First-principles data

Compound & Space group & Method & Result \\
\hline
As1 P3 Ta4 & Cm, no. 8 & PET-OMat-S (machine-learned potential) & highest Gamma-point phonon wavenumber of the calculated cell 398.8 cm^-1 \\
B2 Ge1 P2 Si3 & C2, no. 5 & DFT (LDA) & highest Gamma-point phonon wavenumber of the calculated cell 769.9 cm^-1; alloy formation enthalpy from the I-42d parent compounds BSi2P and BGe2P 1.323 meV atom⁻¹ \\